[r2SCAN with semicore states] amorphous InGaZnO_x (In/Ga/Zn molar ratio 4/2/3), O atom (bonded to 4 In at 2.11 to 2.42 Å), defect-free, melt-quenched sample 6 (remark: such values missed their lab check; a learned potential made the glass): C_Q (e²qQ/h) of ¹⁷O = -2.68 MHz